Simulation summary

r2SCAN+rVV10 gives NaSn2(AsO4)3 (R-3) a volume of 14.0 Å³ per atom.
optB86b-vdW gives CaSeO$_{2}$ (P$\bar{1}$, triclinic) a volume of 16.6 Å³ per atom.
DFT-PBEsol predicts that PbTlAu$_{2}$ (P$\bar{6}$m2, hexagonal) has a volume of 24.3 Å³ per atom.
DFT-PBEsol gives NiRhH2 (C2/m) a volume of 7.2 Å³ per atom.
DFT (r2SCAN) gives Ga$_{2}$LiTe$_{2}$Cl$_{3}$ (Imm2, orthorhombic) a volume of 28.9 Å³ per atom.
DFT (r2SCAN) predicts that Ca2Cu2Ga (Immm) has a volume of 20.5 Å³ per atom.
DFT (r2SCAN) predicts that VCu$_{2}$NaO$_{4}$ (I$\bar{4}$2m, tetragonal) has a volume of 12.1 Å³ per atom.
hybrid DFT (HSE06) gives LiCdInS2 (P3m1) a volume of 24.2 Å³ per atom.